- Mg4Sc4ZnCu [Cmmm]: hybrid DFT (HSE06) lowest optical phonon at the zone centre (negative if imaginary) 59.24 cm⁻¹